Compound, Case, Theory, Remark, Thermochemical threshold E_th(0 K) [eV]
gas-phase dissociative electron attachment e⁻ + SiH3(OiPr) → SiH3⁻ + OiPr, -, B2GP-PLYP-D3(BJ)//ωB97X-D3(BJ), not checked against measurements, 3.52
gas-phase dissociative ionization e⁻ + PCl2(NHMe) → PCl2⁺ + NHMe + 2 e⁻, -, CCSD(T)//ωB97X-D3(BJ), not checked against measurements, 11.93
gas-phase dissociative ionization e⁻ + InMe(CF3) → In(CF3)⁺ + CH3 + 2 e⁻, -, PBE0-D3(BJ)//ωB97X-D3(BJ), not checked against measurements, 8.88
gas-phase electron-impact dissociative ionization GeH2F + e⁻ → F⁺ + GeH2 + 2e⁻, -, B2GP-PLYP-D3(BJ)//ωB97X-D3(BJ), not checked against measurements, 21.61
dissociative electron attachment to gas-phase P(O)H2 yielding H⁻ and P(O)H, -, PBE0-D3(BJ)//ωB97X-D3(BJ), not checked against measurements, 1.63
the gas-phase dissociative ionization e⁻ + Cu(OH)(Me-amd) → Cu(OH)⁺ + Me-amd + 2 e⁻, "Me-amd: N,N'-dimethylacetamidinato", B2GP-PLYP-D3(BJ)//ωB97X-D3(BJ), not checked against measurements, 11.68
gas-phase dissociative ionization e⁻ + Co(EtCp) → Co⁺ + EtCp + 2 e⁻, -, ωB97M-V//ωB97X-D3(BJ), "not checked against measurements; unsure, as CCSD(T) disagrees", 10.20
electron-attachment-induced fragmentation of vapor-phase GeH2(NH2)2 into GeH(NH2)2⁻ and neutral H, -, r2SCAN-D4//ωB97X-D3(BJ), not checked against measurements, 1.97
gas-phase electron-impact dissociative ionization NbO2Cl + e⁻ → O⁺ + NbOCl + 2e⁻, -, PBE0-D3(BJ)//ωB97X-D3(BJ), not checked against measurements, 20.35
electron-attachment-induced fragmentation of vapor-phase InClBr2 into InBr2⁻ and neutral Cl, -, r2SCAN-D4//ωB97X-D3(BJ), not checked against measurements, 0.38
gas-phase ion-pair formation e⁻ + HfBr(NMe2) → Hf(NMe2)⁺ + Br⁻ + e⁻, -, ωB97M-V//ωB97X-D3(BJ), not checked against measurements; the spin-orbit correction may lower a closed shell slightly too much, 7.12
electron-attachment-induced fragmentation of vapor-phase SiHF3 into SiF3⁻ and neutral H, -, ωB97M-V//ωB97X-D3(BJ), not checked against measurements, 1.74
gas-phase dissociative electron attachment e⁻ + WCl5(SMe) → WCl5⁻ + SMe, -, B2GP-PLYP-D3(BJ)//ωB97X-D3(BJ), not checked against measurements, -1.50
gas-phase ion-pair formation e⁻ + Ag(PMe3) → Ag⁻ + PMe3⁺ + e⁻, -, r2SCAN-D4//ωB97X-D3(BJ), not checked against measurements, 6.96
electron-attachment-induced NH2 loss from gas-phase TeCl(NH2) giving TeCl⁻, -, CCSD(T)//ωB97X-D3(BJ), not checked against measurements, 0.03
the gas-phase dissociative ionization e⁻ + GaCl(AsH3) → GaCl + AsH3⁺ + 2 e⁻, -, CCSD(T)//ωB97X-D3(BJ), not checked against measurements, 9.77
the gas-phase ion-pair formation e⁻ + GaClBr2 → GaClBr⁺ + Br⁻ + e⁻, -, r2SCAN-D4//ωB97X-D3(BJ), not checked against measurements, 8.27
gas-phase dissociative electron attachment e⁻ + SiH2(vinyl) → SiH(vinyl)⁻ + H, -, ωB97M-V//ωB97X-D3(BJ), not checked against measurements, 1.81
gas-phase ion-pair formation e⁻ + TeH(tBu) → Te(tBu)⁺ + H⁻ + e⁻, -, ωB97M-V//ωB97X-D3(BJ), not checked against measurements, 9.92
gas-phase dissociative electron attachment e⁻ + SiMe(OH) → SiMe⁻ + OH, -, r2SCAN-D4//ωB97X-D3(BJ), not checked against measurements, 4.08
the gas-phase dissociative ionization e⁻ + Zn(vinyl)2 → Zn(vinyl) + C2H3⁺ + 2 e⁻, -, CCSD(T)//ωB97X-D3(BJ), not checked against measurements, 12.25
electron-attachment-induced H2O loss from gas-phase GaH3(OH2) giving GaH3⁻, -, r2SCAN-D4//ωB97X-D3(BJ), not checked against measurements, 0.06
the gas-phase dissociative electron attachment e⁻ + SbEtCl2 → SbCl2 + C2H5⁻, -, B2GP-PLYP-D3(BJ)//ωB97X-D3(BJ), not checked against measurements, 2.71
the gas-phase dissociative electron attachment e⁻ + Hf(SiMe3)(OMe)3 → Hf(SiMe3)(OMe)2⁻ + OCH3, -, r2SCAN-D4//ωB97X-D3(BJ), not checked against measurements, 4.98